Calculated properties

scission of SiClF* into SiF* and Cl* on the (100) face of the δ phase of Ni2Si terminated by Ni (axes b < a < c) / harmonic transition-state theory on rev-vdW-DF2 (remark: this method missed its lab check on barriers) / log10 of the forward rate coefficient in s⁻¹ at 200 °C 11.1 / log10 of the forward rate coefficient in s⁻¹ at 300 °C 11.4 / log10 of the forward rate coefficient in s⁻¹ at 400 °C 11.6 / lg(k_rev/s⁻¹) at 300 °C, site-normalised, unit coverages 10.6